Calculated properties

Mg₂Zr₂Ir₃ (R3̄m, rhombohedral) was studied in DFT (r2SCAN), where its optical reflectivity R at 450 nm equals 42 %, its optical reflectivity R at 550 nm equals 49 %, its optical reflectivity R at 633 nm equals 54 % and its optical reflectivity R at 650 nm equals 53 %.
BaCa₂Pt₂ (I4/mmm, tetragonal) was studied in DFT (r2SCAN), where its optical reflectivity R at 450 nm equals 31 %, its optical reflectivity R at 550 nm equals 41 %, its optical reflectivity R at 633 nm equals 41 % and its optical reflectivity R at 650 nm equals 42 %.